Calculated properties

Calculations on a hexagonal tungsten mononitride (0001)/face-centered cubic palladium(111) stack with r2SCAN+rVV10 yield a work of separation of 6.17 J/m², a shortest distance across of 2.70 Å and a contact potential of 0.14 eV.
Calculations on divanadium carbide (111) with a ruthenium aluminide (110) overlayer with r2SCAN+rVV10 (remark: this method failed its lab check) yield a work of separation of 3.99 J/m², a work of adhesion (at most twice the metal's surface energy) of 3.99 J/m² and a contact angle of 62 degrees.
With r2SCAN+rVV10, we obtain for vanadium carbide (001) with a gold(001) overlayer a work of separation of 1.86 J/m², a work of adhesion (at most twice the metal's surface energy) of 1.86 J/m², a contact angle of 71 degrees and a spacing of 2.27 Å.
With r2SCAN+rVV10, we obtain for dititanium nitride (111) with a tungsten(110) overlayer a work of separation of 3.93 J/m², a work of adhesion (at most twice the metal's surface energy) of 3.93 J/m², a contact angle of 90 degrees and a spacing of 2.06 Å.